First-principles data

In₂Ga₂As₃Sb (P3m1), P = 1 GPa
functional: SevenNet-0 (machine-learned potential)
lowest Γ-point phonon frequency excluding acoustic modes (imaginary reported as negative): 27.80 cm⁻¹

ZnSiBi₂ (I4̄2d)
functional: DFT-PBEsol
density of states within about 0.2 eV of the Fermi energy: 0.053 states/eV per atom